Simulation summary

[PBEsol] HgNa2SI in P4/mmm (remark: doubtful: it includes the strain energy of another functional's geometry): excess enthalpy over a mechanical mixture of Pm-3m Na3SI and Pm-3m Hg3SI = -67.42 meV/atom